First-principles data

* Te$_{2}$As$_{2}$Se, Sc$_{\mathrm{Te}}$ center in a sheet, 1 in 24: r2SCAN mean distance from the doped site to its 3 nearest neighbours 2.713 Å
* La$_{2}$Pd$_{5}$Pt$_{7}$Sb$_{2}$ (Fmm2, orthorhombic): PET-MAD-S 1.6 (machine-learned potential) bulk modulus 145 GPa
* Mg$_{6}$TeSe$_{5}$ (C2/m, monoclinic): PBEsol (remark: doubtful) hole mass (harmonic mean over directions) 0.619 m_e
* VCoGe (Pnma, orthorhombic), (100) slab, 8.9 Å film: r²SCAN+rVV10 work function 4.00 eV
* Au$_{3}$Ag$_{2}$ (P4/m, tetragonal), (110) slab, 18.0 Å film: HSE06 density of states within about 0.2 eV of the Fermi level 0.219 states/eV per atom
* LaH2I (R-3m), sheet, 2 layers: LDA calculated smallest direct gap 2.407 eV
* ZrTi$_{4}$Ir (C2/m, monoclinic), (010) slab, 4.5 Å film: PBEsol density of states within about 0.2 eV of the Fermi level 1.571 states/eV per atom
* RbPO$_{2}$H$_{2}$ (Pnma, orthorhombic), Cs$_{\mathrm{Rb}}$ center, 25% Cs: HSE06 calculated widest gap near the Fermi level 6.639 eV, calculated gap between filled and empty levels 6.639 eV